## Fe2Pd3Ni (C2/m)
PBEsol results
volume: 13 Å³/atom

## KCd<sub>2</sub>InSe<sub>4</sub> (No. 121), +2% biaxial strain in the (001) plane
PBEsol results
remark: doubtful: it relaxed to a cell whose proportions differ from the given one's by over 8%
volume: 30 Å³/atom

## LaPt<sub>2</sub>Zn<sub>3</sub> (No. 191)
PET-MAD-S 1.6 (machine-learned potential) results
bulk modulus: 118 GPa

## H<sub>5</sub>NBr<sub>2</sub> (No. 44)
HSE06+D3 results
volume: 16 Å³/atom